Simulation summary

W7Mo [P-4m2, #115], uniaxial [110] strain of -3%
functional: GFN1-xTB (tight binding)
energy relative to the unstrained cell: 7.233 meV/atom
uniaxial stress, positive in tension: -4.014 GPa